4H-carborundum, silicon-site rhodium, 4H polytype, charge -1, spin 1, on the hexagonal site of Si, about Cs symmetry, nucleus: C with 4 Si at 1.88 to 1.90 Å, 4.76 Å from the atom with the most spin | DD-PBE0 on HSE06 geometries (remark: the ground state is unsure) | carbon-13 contact hyperfine coupling: 9.16 MHz | dipolar ¹³C hyperfine coupling constant T (A∥ = a_iso + 2T): 1.03 MHz | net spin within the atom's Voronoi cell: 0.021 electrons